Formula & Symmetry & System & Theory & Remark & Result & experiment \\
\hline
trigonal ordered Ge$_{1.5}$Si$_{1.5}$N$_{4}$ & P31c & substitutional antimony impurity at the silicon site, 1 out of 6 & DFT-PBE & - & lattice constant a 8.220 Å; lattice constant c 5.851 Å; mean distance from the doped site to its 4 nearest neighbours 2.062 Å; change in volume per atom 4.675 % & - \\
rhombohedral ordered InP$_{0.75}$As$_{0.25}$ & R$\bar{3}$m & neutral phosphorus-on-indium antisite (next to 6 P), supercell of 32 atoms & r2SCAN+rVV10 & - & density of states within about 0.4 eV of the Fermi level 0.358 states/eV per atom & - \\
tetragonal titanium dioxide (TiO$_{2}$) & P4$_{2}$/nmc & - & DFT-PBEsol & - & lattice constant a 3.368 Å; lattice constant c 5.117 Å; density 4.569 g/cm³; mean distance to the nearest neighbour 1.893 Å; mean distance from Ti to its 4 nearest neighbours 1.893 Å & TiO2 (rutile, P42/mnm): density 4.23 g/cm³ (natural mineral) \\
tetragonal Al$_{2}$NiRu & P4/mmm & - & DFT-PBEsol & without LO-TO splitting & highest zone-center phonon frequency 386 cm⁻¹ & - \\